Calculated properties

Ta$_{3}$WCo$_{8}$ (P3m1, #156), neutral tantalum vacancy (V$_{Ta}$) (next to 12 Co and 4 Ta), 36-atom cell by r²SCAN => N(E) within ~0.4 eV of E$_{F}$ 1.053 states/eV per atom, spin polarisation near the Fermi level -26.89 %, net spin magnetisation per cell 37.34 μB, highest spin magnetic moment among all atomic sites 1.705 μB
CrIr$_{2}$ (P$\bar{6}$2m, #189) by r2SCAN+rVV10 => N(E) within ~0.4 eV of E$_{F}$ 0.897 states/eV per atom
copper germanium telluride (Cm, #8), palladium incorporated on the copper sublattice (Pd$_{Cu}$), 1 in 10 by SG4 => N(E) within ~0.4 eV of E$_{F}$ 0.290 states/eV per atom
ordered Sn$_{0.1}$Si$_{0.4}$Ge$_{0.5}$ (R3m, #160) by r2SCAN+SOC => N(E) within ~0.4 eV of E$_{F}$ 0.061 states/eV per atom